Computed values

Compound & Symmetry & Case & Method & Remark & Specific surface energy [J/m²] \\
\hline
Ta3W2Mo2 & P-1 & (010) surface, 6.0 Å film & r2SCAN & doubtful: a label or description may not fit the structure that was computed & 3.62 \\
FrYO$_{2}$ & P6$_{3}$/mmc & (11-20) face, 5.3 Å film & r2SCAN+D3(BJ) & - & 0.92 \\
Rh3GeBi2 & Cmc21 & (010) surface, 10.1 Å film & PET-OMAD-S (machine-learned potential) & doubtful: the cell, or its vacuum, may be too small for this result & 0.98 \\
CoPt$_{5}$Ni$_{4}$ & P4/mmm & (110) face, 7.6 Å film & HSE06 & doubtful: it includes the strain energy of another functional's geometry & 1.87 \\